We ran DFT (r2SCAN) on CoSi2 in Fm-3m (fluorite-type structure, in shear on (111) along [1-10], other stresses relaxed) and found that its distance between the Si-Si neighbours that the load stretches most (at 0% shear strain) is 2.656 Å, its distance between the Si-Si neighbours that the load stretches most (at 1.4% shear strain) is 2.681 Å, its distance between the Si-Si neighbours that the load stretches most (at 3.5% shear strain) is 2.723 Å, its distance between the Si-Si neighbours that the load stretches most (at 7% shear strain) is 2.803 Å and its distance between the Si-Si neighbours that the load stretches most (at 10.5% shear strain) is 2.905 Å.
When one Ag adatom on unpassivated Si(100) with buckled Si–Si dimers in a p(2×2) arrangement is calculated with rev-vdW-DF2 (remark: the same calculation in r2SCAN+rVV10 missed its lab check on barriers), the hopping diffusion barrier in the easiest direction is 0.403 eV and the hopping diffusion barrier in the second easiest direction is 0.631 eV.
When the reaction Si-O + CH3OH → Si-OCH3 + H-O of one molecule with one Si-O bond in BPSG dielectric containing three boron and two phosphorus atoms per 14 silicon atoms (represented by Si28B6P4O75) (for one representative 1.6 Å Si–O bond, attacked Si coordinated by 4 O, leaving O by 2 Si, Si–O–Si angle 138°) is calculated with r²SCAN+rVV10 (remark: not checked against measurements; the glass is a bond-switching model), the energy of the molecule beside the bond before it reacts (relative to the free gas and the empty glass) is 0.09 eV.
When a Si dangling bond (backed by three O) with added O near the interface of SiO2 on Si(110) (depth in a-SiO2 = 4.3 Å, relative to interface 2) is calculated with TASK (remark: one site in one model; shallow levels aren't counted; a lower structure may be missing), the stable charge across the gap of Si is -1 e.
We ran rev-vdW-DF2 on the band of the Si-O stretch of OH bonded to Hf and Si (one mode per cell) at the reacting site after the step Ge-O-H* + Hf(NMe2)4 → Ge-O-Hf(NMe2)3* + HNMe2 (earlier: GeCl4 binds at O-H and loses Cl as HCl, then H2O replaces the grafted group's Cl with OH, releasing HCl (three times)) on low-cristobalite SiO2(101) (single-silanol coverage: 4.9 nm⁻²) (1.6 nm² surface cell) (remark: the product may have lower forms) and found that its mean length of the stretching bonds is 1.665 Å.
We ran PBEsol on r²SCAN geometries on Sb replacing Ti (Sb_Ti) in TiSi2 in Fddd, no. 70 (chemical-potential range limited by precipitation of the pure elements or by vacancies forming spontaneously, without other compounds as competing phases) (remark: not checked against measurements) and found that its solution energy (Ti-rich, Sb from bulk Sb) is 5.22 eV and its solution energy (Si-rich, Sb from bulk Sb) is 3.21 eV.
We ran DFT (r2SCAN) on a Zn atom (bonded to 4 O; 3.33 Å from the defect) at an O vacancy (charge 0; the missing O was bonded to 1 Ga and 2 Zn; nearest metals Ga at 1.5 Å, Zn at 1.5 Å, Zn at 1.9 Å, Ga at 3.0 Å and Zn at 3.3 Å) in amorphous oxide of Ga and Zn in the atomic ratio 1:2 (remark: not checked against measurements; a learned potential made the glass; with the core hole its sign may differ) and found that its initial-state Zn 1s binding-energy shift (relative to its element's mean in the defect-free film) is 0.01 eV and its initial-state Zn 1s binding-energy shift (relative to the same atom without the defect) is -0.07 eV.
We ran hybrid DFT (HSE06) on interstitial Ag in AlSb in F-43m (remark: a lower state may be missing; the guest may have taken a host atom's site; this method missed its lab check) and found that its lowest stable charge is -1 e.
When an O atom (neighbours Zn at 1.88 Å (which has 3 O), In at 2.04 Å (3 O), In at 2.15 Å (6 O); 2.84 Å from the defect) at an O vacancy holding one H (charge 0; as H on metal; the missing O was bonded to 1 In, 1 Ga and 1 Zn; nearest metals Ga at 2.0 Å, In at 2.1 Å, Zn at 2.5 Å, Zn at 3.3 Å and Zn at 3.7 Å) in a-InGaZnO (In:Ga:Zn = 5:1:6) is calculated with HSE06 on r²SCAN geometries (remark: a learned potential made the glass; it may ionize in a larger cell; this form is never the stable one in HSE06), the net s spin on the atom (in its PAW sphere) is 0.003 electrons and the net p spin on the atom (in its PAW sphere) is 0.055 electrons.
We ran DFT (r2SCAN) on the Mn-for-Sc substitution at the coincidence-type interphase boundary between (111)-oriented Al3Sc and (0001)-oriented Ti (area per solute 0.87 nm², surface cell ratio 1:4, relative rotation 0°, residual Ti strain -1.6% / -1.6%) (remark: not checked against measurements; an idealized interface, with no sites tried inside the Ti; the conductor would break within itself first) and found that its free-surface segregation energy from a substitutional site in bulk Al3Sc (negative if bound) (solute on the Ti fracture surface) is 1.19 eV.
We ran ωB97X-D3(BJ) on the product complex (PC) for the ligand exchange HfI4(g) + Ga(CH3)3(g) → Hf(CH3)I3(g) + Ga(CH3)2I(g) (multiplicity = 1) and found that its Ga-I distance (bond that the reaction forms) is 2.67 Å and its Ga-I Mayer bond order (bond that the reaction forms) is 0.54.
We ran DFT (r2SCAN) on In solute at the Σ3 (112)[1-10] STGB in fcc Rh (solute on the Rh site 1.4 Å away from the interface plane, boundary area of 0.71 nm² per solute atom) (remark: this method missed its lab check) and found that its segregation energy from a substitutional site in bulk Rh (negative if bound) is -0.04 eV.
We ran r²SCAN-D4/SMD//B3LYP-D4 on solution-phase (water) cleavage of Ge-H in cluster Ge(SiH3)3-H representing SiGe, by HF accompanied by H3O⁺ (direct reaction with 1 M pre-associated etchant without forming an adduct, 3 extra explicit solvent waters) (remark: this method missed its lab check; the change with temperature is unreliable; ωB97M-V's barriers for Ge and SiGe are far above those from measured etch rates) and found that its log10 of the Eyring rate per bond in s⁻¹ (80 °C, 1 mol/L of preassociated etchant) is -7.9.
We ran r²SCAN+rVV10 on a surface F atom (bonded to Hf; accepting an H bond from N; 1.6 Å below the adsorbate-free surface's top heavy atom) beside intact adsorbed NH3 on amorphous HfO2 with 6.7 F per nm² (coverage 0.84 per nm²) (remark: one small patch, and a learned potential made the glass; the surface is metastable, as it has a lower form; a bond of the surface opens) and found that its bond length F-Hf is 1.96 Å and its hydrogen-bond length from H to its acceptor (accepted from N) is 2.03 Å.
We ran rev-vdW-DF2 on the reaction MoO2I2* → MoO2I* + I* on Mo(111) (remark: this method puts whole depositions too far uphill; a bond is so stretched that an adsorbate may be little more than its pieces; a pose with a barely broken bond is lower) and found that its reaction energy (each species adsorbed separately) is -0.15 eV.
We ran RPBE on rescaled rev-vdW-DF2 geometries on a substitutional Nb atom in the topmost atomic layer of the stepped Ir(211) surface (remark: the same calculation in rev-vdW-DF2 missed its lab check on pure metals) and found that its substitution energy (Nb taken from solid Nb, Ir returned to solid Ir) is -1.61 eV and its segregation energy (from the like site 4.6 Å deep, negative if this site is favored) is 0.19 eV.